Computed values

crystal	symmetry	system	theory	formation energy from the elements [eV/atom]	measured
orthorhombic KBiFe₂O₅	Cmc2₁	-	HSE06+D3	-1.6	-
K2Mn4As3F	I-4m2	-	r²SCAN+rVV10	-1.0	-
monoclinic KMoO₂(AsO₄)	C2/c	-	r²SCAN+rVV10	-1.9	-
orthorhombic CNSeI	Pnma	-	r²SCAN+D4	0.5	-
rhombohedral ScUO₄	R-3m	-	r²SCAN	-3.6	-
hexagonal La₃HfBi₅	P6₃/mcm	-	r²SCAN+rVV10	-1.0	-
orthorhombic HgBrF	Pnma	-	HSEsol	-1.0	-
K4Ca2Sb2Te	I4/mmm	-	r²SCAN+rVV10	-1.0	-
WMo2Re5	Cmmm	-	GGA-PBE	0.1	-
cubic Ni₆MoO₈	Fm-3m	-	r²SCAN+U	-1.3	-
TiSi2-type titanium digermanide	-	-	GGA-PBE	-0.4	-
palladosilicide (dipalladium silicide)	-	-	GGA-PBE	-0.7	formation enthalpy = -240.2 kJ/mol
tetragonal Na₂PtHgBi₂	I-42d	-	r²SCAN	-0.3	-
K2HgSnSe4	I-42m	-	HSE	-0.8	-
trigonal Li₃Nd₂LuSe₂S₄	P-3m1	-	r²SCAN	-2.0	-
orthorhombic LaEuNi₂O₆	Pmc2₁	-	GGA-PBE	-2.0	-
orthorhombic MnCl₂ (manganese dichloride)	Pnma	-	r²SCAN+U+rVV10	-1.6	MnCl2 (R-3m): formation enthalpy = -113 kcal/mol (298 K)
orthorhombic VWNi₄	Pmmm	-	r²SCAN	-0.1	-
hexagonal NaSrPtH₃	P6₃/mmc	-	HSE	-0.5	-
orthorhombic ScRh₂Sn₂	Pmmn	-	r²SCAN	-0.8	-
triclinic BaIn₂SnS₆	P1	-	r²SCAN+rVV10	-1.0	-
triclinic LiNi₃Ti₂O₉	P1	-	r²SCAN+U	-2.0	-
Li3IrTe6	R-3m	-	r²SCAN+D4	-0.5	-
monoclinic Fe₃VO₆	C2/m	-	r²SCAN+U	-1.9	-
rhombohedral La₂Ni₂Se	R-3m	-	r²SCAN+rVV10	-1.0	-
orthorhombic LaIrZn₂	Cmcm	-	r²SCAN	-0.6	-
monoclinic U₁₁N₉	C2/m	nonmagnetic calculation	r²SCAN	-1.2	-
BeSiO3	Aem2	-	r²SCAN0	-3.1	-
orthorhombic YCu₅O₈Cl	Immm	-	r²SCAN	-1.2	-
rhombohedral Na₃CrF₆ (trisodium hexafluorochromate)	R3	-	r²SCAN+U	-3.1	-
defect chalcopyrite zinc gallium telluride	-	-	r²SCAN+rVV10	-0.4	-
VS	Pnma	no spin	r²SCAN+D4	-1.1	VS (phase not stated): formation enthalpy = -188 kJ/mol, or -0.974 eV/atom (298 K)